substitutional Hf_Zr defect at the (010) 180° domain wall of Pca2_1 ZrO2, wall without tetragonal-mode reversal or polar-layer shift, one q = 0 defect per 54 Å² of wall, located at (0, 0, 0) in the non-polar parent cell by r2SCAN on r2SCAN+rVV10 geometries (remark: not checked against measurements) -> binding energy to the wall (positive if they attract) 0.001 eV, size of its energy difference between the two domains 0.001 eV